DFT results

Q: What does RPBE give for Mn substituting for Al at the Σ5 (310)[001] symmetric tilt grain boundary in L12 Al3Sc (0.95 solute atoms per nm²) (remark: not checked against measurements)?
A: The segregation energy from the same sort of site in bulk Al3Sc (negative if bound) (most stable site) is -1.10 eV.

Task: estimate the GGA-PBEsol result for wurtzite AlN in which Si replaces 8.33% of the cations and C replaces 8.33% of the anions (0 GPa, Al₄₄Si₄C₄N₄₄ quasirandom supercell, single configuration, one polar domain) (remark: the same calculation in r2SCAN+rVV10 missed its lab check).
Answer: piezoelectric constant d33 6.1 pm/V, piezoelectric constant d31 -2.5 pm/V, piezoelectric constant d15 -2.9 pm/V and piezoelectric constant d33,f of a clamped film (along c) 4.61 pm/V

Task: estimate the HSE06 on r²SCAN+rVV10 geometries result for layered hexagonal Al₀.₇₅Sc₀.₂₅N with Hf donors on 6.25% of the cation sublattice and compensating metal-site vacancies on 2.08% of it, flat layers imposed (zero stress, one Al₃₂Sc₁₂Hf₃N₄₈ special quasirandom structure (SQS)) (remark: not checked against measurements).
Answer: energy relative to the wurtzite phase 79.4 meV per formula unit

Q: What does r²SCAN+rVV10 give for CF3COOH adsorbed on OH-terminated amorphous HfO₂ (6.7 OH nm⁻²) (surface cell area 1.19 nm²) (remark: one patch of a glass that a learned potential made)?
A: The shortest distance from the molecule's O to the surface's Hf is 2.60 Å, the shortest distance from the molecule's H to the surface's O is 1.41 Å, the elongation of the molecule's most stretched O-H bond on adsorption is 11 % and the net Bader charge of the adsorbed molecule is -0.10 e.

Q: What does harmonic transition-state theory on RPBE//rev-vdW-DF2 give for the elementary step HN(CH₃)₂* → N(CH₃)₂* + H* at the Co/Si-terminated (100) surface of CoSi?
A: The log10 of the forward rate constant in s⁻¹ (200 °C) is 0.6, the log10 of the forward rate constant in s⁻¹ (300 °C) is 2.8, the log10 of the forward rate constant in s⁻¹ (400 °C) is 4.3, the log10 of the backward rate constant in s⁻¹ (300 °C, per site at unit coverages) is 4.3 and the log10 of the reaction probability per collision from the gas (300 °C) is -9.4.

Task: estimate the HISS result for defect complex of an oxygen vacancy and an added sulfur atom near the a-Al₂O₃/a-InGaZnO₄ heterointerface (2.0 Å from interface 1 on the amorphous Al₂O₃ side) (remark: one site in one model; not checked against measurements).
Answer: binding energy (positive if bound) relative to a free S atom (charge +1 before and after) 2.95 eV and binding energy (positive if bound) relative to a free S atom (charge 0 before and after) 4.27 eV

Task: estimate the DD-RSH-CAM result for Y on the Ge site (Y_Ge) in α-germanium(II) selenide (remark: a further charge may be stable; this method missed its lab check).
Answer: highest stable charge 1 e and lowest stable charge 0.00 e

Task: estimate the PBE0-D3(BJ)/SMD//B3LYP-D4 with no outer waters result for the aqueous conversion of [Al(C4H3O6)(H2O)3] (octahedral, singlet, ligand bound by 1 alcohol O and 2 carboxyl O, protonated at alcohol O) to [Al(C4H4O6)(OH)(H2O)2] (octahedral, singlet, ligand bound by 1 alcohol OH and 2 carboxyl O, protonated at alcohol O and coordinated alcohol O) (balanced by liquid water; ligand, in any protonation state: L-tartrate) (remark: not checked against measurements).
Answer: standard Gibbs energy change at 25 °C 9.9 kJ/mol

Task: estimate the optB88-vdW//r²SCAN+rVV10 result for the reaction [C2H3O2]* + MoCl5 → Cl* + [C2H3O2]MoCl4* at a full inhibitor layer of acetic acid (bound by AcOH + OH* → C2H3O2* + H2O; 5.4 per nm²) on OH-terminated amorphous Al₂O₃ (7.2 OH nm⁻²) (surface cell area 1.11 nm²) (remark: not checked against measurements; one patch of a glass that a learned potential made; other bonds change too; the reference layer relaxed to a lower form; the slab has a lower form).
Answer: reaction energy (from the separated reactants to the adsorbed products) -0.25 eV

Q: What does HSE give for a vacancy on the Si sublattice (V_Si) in zircon-type hafnium(IV) silicate (charge -3, spin 1/2, about Cs symmetry, nucleus: Si with 4 O at 1.62 to 1.63 Å, 3.73 Å from the atom with the most spin) (remark: this charge is never the stable one; the isotropic part lacks core polarization)?
A: The isotropic ²⁹Si hyperfine coupling a is -25.9 MHz and the axial ²⁹Si hyperfine coupling b (A∥ = a + 2b) is -2.82 MHz.

Task: estimate the LC-ωPBE-D3(BJ)/SMD//B3LYP-D4 result for Ga-N bond breaking by HF(aq) in GaN modeled as a Ga(OH)₂(H₂O)-NH₂ cluster (3 additional explicit H₂O, etchant at 1 mol L⁻¹, path starting with binding of the new group at the metal center) (remark: this method missed its lab check; the metal has fewer neighbors than in many solids, so may react far more easily than its film; the metal may hold too few waters; ωB97M-V's barriers on metals are below measured ones).
Answer: Gibbs energy barrier at 25 °C (largest rise from the reactants or any minimum reached first) 45.0 kJ/mol and log10 of the Eyring rate per bond in s⁻¹ (25 °C, 1 mol/L of etchant) 4.9

Task: estimate the HSE06 (partly with r²SCAN force constants) + T-matrix and Boltzmann transport result for In on Zr's site in monoclinic ZrO2 in P21/c (charge -1, no free-carrier scattering, 1e20 defects/cm³, averaged over directions) (remark: the same calculation in r2SCAN missed its lab check on dopants that give free carriers; the defect's scattering is probably a little low; the host's anharmonic force constants fit less well than usual).
Answer: reduction of the lattice thermal conductivity at 300 K 6.6 % and added thermal resistivity at 300 K 6.3 m K/kW

Task: estimate the RPBE result for the O interstitial (Oᵢ) in PdAl intermetallic in P2₁3, #198 (remark: not checked against measurements).
Answer: formation energy relative to that of O's most stable site (extreme Pd-rich limit, where a native defect costs no energy) 0.00 eV, formation energy relative to that of O's most stable site (extreme Al-rich limit, where a native defect costs no energy) 0.87 eV and formation energy relative to that of O's most stable site (chemical potentials midway between their two extremes) 0.14 eV

Task: estimate the RPBE//r²SCAN+rVV10 result for the reaction Sb (adatom) + Si (top layer) → Sb (top layer) + Si (adatom) (incorporation of an adatom) on clean Si(001)-2×1 with −1.5% in-plane biaxial strain (2.29 nm² supercell) (remark: not checked against measurements).
Answer: incorporation energy (negative if favourable) -0.25 eV

Q: What does transition-state theory on r²SCAN+rVV10 give for the reaction [C2H3O2]* + RuCpEt(CO)2 → [C2H3O2]Ru(C5H5)Et(CO)* + CO (RuCpEt(CO)2 = dicarbonyl(cyclopentadienyl)(ethyl)ruthenium) at a full inhibitor layer of acetic acid (bound by AcOH → C2H3O2* + ½ H2; 7.6 per nm²), less one molecule per cell, on bare (0001) face of ruthenium (supercell area 1.57 nm², p_gas = 10 Pa) (remark: not checked against measurements; from a constrained structure, not a true saddle; with estimated vibrations)?
A: The log10 of the prefactor of the reaction from the adsorbed state in s⁻¹ (250 °C) is 11.1 and the log10 of the rate constant of the reaction from the adsorbed state in s⁻¹ (250 °C) is -16.3.

Q: What does LAK give for lutetium nickel carbide (LuNiC₂) in Amm2, #38 (crystal structure from r²SCAN, cell edges a, b, c in order of increasing length) (remark: the lattice has imaginary phonons at 295 K in one or more functionals)?
A: The mean Fermi velocity is 5.15 ×10⁵ m/s.

Q: What does r²SCAN+rVV10//rev-vdW-DF2 give for N₂H₄ on NH/Mo(110) at a precoverage of 12.5 NH/nm² (supercell area of 1.12 nm²) (remark: the same calculation in rev-vdW-DF2 missed its lab check on clean surfaces)?
A: The adsorption energy (negative if bound) is -0.88 eV and the change in adsorption energy from the clean surface (positive if weaker) is 1.00 eV.

Task: estimate the one-shot HSE06 on r²SCAN+rVV10 orbitals and geometries result for an unsupported (001) slab of rutile TiO₂ (space group P42/mnm) containing 10 cation layers (2×2 lateral supercell (A = 84 Å²), top and bottom surfaces each carrying 2 H₂O) (remark: not checked against measurements; sensitive to the arrangement of H; one-shot gaps come out too wide in this compound; the k-mesh can miss a band edge).
Answer: electron affinity (mean of both faces) 3.77 eV and theoretical band gap (counting any surface states) 4.15 eV

Q: What does B3LYP-D4/C-PCM give for the third transition state in the aqueous cleavage of the Ti-N bond of Ti(OH)3-NH2 (a cluster model of the oxidised surface of a nitride of Ti) by HF2⁻ (3 further explicit waters, etchant at 1 mol/L, a path on which the metal first binds the new group; at this point: Ti-N breaks)?
A: The Ti-N distance (bond to the leaving group) is 3.104 Å and the magnitude of the imaginary frequency is 98 cm-1.

Task: estimate the rev-vdW-DF2 result for the elementary step Al(CH₃)Cl₂* → Al(CH₃)Cl* + Cl* at the Al/Rh-terminated (110) surface of RhAl (remark: this method missed its lab check; no saddle was found on the path).
Answer: energy of the proposed path's top above the adsorbed reactant 0.01 eV and energy of the proposed path's top relative to the gas-phase reactant -1.81 eV

Q: What does ωB97X-D3(BJ) give for gaseous MoOF4 (name: tetrafluorooxomolybdenum)?
A: The zero-point energy is 0.360 eV, the lowest harmonic wavenumber is 95 cm-1 and the highest harmonic wavenumber is 1159 cm-1.

Q: What does HSE06 on r²SCAN geometries give for an O atom (bonded to 2 Ga and 1 Zn; 3.29 Å from the defect) at an O vacancy holding one H (charge -1; as H on metal; the missing O was bonded to 1 In, 1 Ga and 1 Zn; nearest metals Ga at 1.8 Å, Zn at 1.9 Å, In at 2.6 Å, Ga at 2.8 Å and Ga at 3.4 Å) in a-InGaZnO₄ (low density, 5.53 g/cc) (remark: such values missed their lab check; a learned potential made the glass; metals trap two of the electrons, and in HSE06 such forms are almost never as stable as charge +1)?
A: The quadrupole coupling C_Q of ¹⁷O is -4.95 MHz.

Task: estimate the scalar-relativistic r²SCAN result for an isolated pair of neutral V and Re atoms (lowest electronic state found, positive if the Re end is positive).
Answer: dipole moment (0.3 Å apart) 1.22 D, dipole moment (0.35 Å apart) 0.74 D, dipole moment (0.4 Å apart) 0.00 D, dipole moment (0.45 Å apart) -3.10 D, dipole moment (0.5 Å apart) -1.00 D and dipole moment (0.6 Å apart) -0.03 D

Q: What does HSE06-D3(BJ)//r²SCAN+rVV10 give for diethyl sulfide adsorbed on methylated amorphous SiO₂ with 2.8 × 10¹⁴ Si-CH₃/cm² and 1.4 × 10¹⁴ OH/cm² (SiOCH model) (surface cell area 1.45 nm²) (remark: not checked against measurements; one patch of a glass that a learned potential made; the slab may have a lower form)?
A: The molecular adsorption energy (negative if bound) is -0.81 eV.

Q: What does HSE06-D3//r²SCAN+rVV10 give for AlMe2Cl adsorbed on Si(111), with one OH on each top Si atom (molecularly adsorbed at 0.87 per nm²) (remark: not checked against measurements; an idealized termination; counts from the monomer, though the vapour can be largely dimers)?
A: The adsorption energy (negative if bound) is -1.60 eV.

Task: estimate the harmonic transition-state theory on optB88-vdW//rev-vdW-DF2 result for the reaction SiH2F* → SiH2* + F* on Si-terminated CoSi2(111) (remark: the same calculation in rev-vdW-DF2 missed its lab check on barriers).
Answer: log10 of the forward rate constant in s⁻¹ (200 °C) 7.9, log10 of the forward rate constant in s⁻¹ (300 °C) 8.7, log10 of the forward rate constant in s⁻¹ (400 °C) 9.2 and log10 of the backward rate constant in s⁻¹ (300 °C, per site at unit coverages) 9.8

Q: What does one-shot HSE06 on r²SCAN+rVV10 orbitals and geometries give for an unsupported (110) slab of rutile GeO₂ (space group P42/mnm) containing 4 cation layers (2×1 lateral supercell (A = 36 Å²), top and bottom surfaces each carrying 1 NH₃) (remark: not checked against measurements; sensitive to the arrangement of H; the k-mesh can miss a band edge)?
A: The electron affinity (from the bulk band edge, mean of both faces) is 3.09 eV.

Task: estimate the ωB97X-D3(BJ) result for gaseous MoF5(NHMe)⁻ (doublet, anion of: pentafluoro(methylamido)molybdenum).
Answer: zero-point energy 1.772 eV

Q: What does RPBE give for a single Cu adatom on Co(0001) with Ge in a quarter of its top layer (remark: not checked against measurements; the added element's arrangement is assumed)?
A: The hopping diffusion barrier in the easiest direction is 0.286 eV.

Task: estimate the HSE06 ΔSCF on r²SCAN geometries result for an O atom (of a hydroxyl; neighbours Zn at 1.99 Å (which has 4 O), In at 2.15 Å (6 O); H at 0.986 Å; 0.99 Å from the defect) at interstitial H (charge +1; as a hydroxyl; nearest metals Zn at 2.3 Å, Zn at 2.5 Å, In at 2.7 Å, Ga at 2.9 Å and Ga at 3.0 Å) in amorphous oxide with a metal composition of In:Ga:Zn = 2:2:1 (remark: a learned potential made the glass; includes a lasting rearrangement of the glass; without the cell's charged background, about 0.2 eV higher per unit of positive charge).
Answer: core-level O 1s binding-energy shift (relative to its element's mean in the defect-free film) 0.67 eV

Task: estimate the r²SCAN ΔSCF on r²SCAN+rVV10 geometries result for a C atom (bonded to 3 H and C; one of 4 alike) of gaseous diisopropylamine (HNiPr2) (isolated molecule).
Answer: core-level C 1s binding energy (from the vacuum level, calibrated to one measured line) 290.33 eV, core-level C 1s binding-energy shift (relative to C bonded to 4 H in gaseous CH4) -0.51 eV, initial-state part of the C 1s shift (relative to C bonded to 4 H in gaseous CH4) 0.15 eV and final-state (screening) part of the C 1s shift (relative to C bonded to 4 H in gaseous CH4) -0.66 eV

Task: estimate the r²SCAN+rVV10 result for vacancy-compensated, anion-doped Pca2₁ HfO₂ with N on 3.12% of anion sites and 1.56% of O sites empty (single-domain (111)-oriented film, +2% biaxial strain, Hf₃₂O₆₁N₂ supercell, axis 1 along the long axis, axis 3 along the polarization referenced to fluorite) (remark: not checked against measurements).
Answer: elastic constant C44 86 GPa, elastic constant C55 73 GPa and elastic constant C66 113 GPa